Simulation summary

We ran revPBE+D3(BJ) on Al2PAs [R-3m] (remark: without LO-TO splitting) and found that its highest Γ-point phonon frequency is 353 1/cm.

We ran MACE-MPA-0+D3(BJ) (machine-learned potential) on TiGeO4 [F-43m] (at 3 GPa) (remark: without LO-TO splitting) and found that its highest Γ-point phonon frequency is 995 1/cm.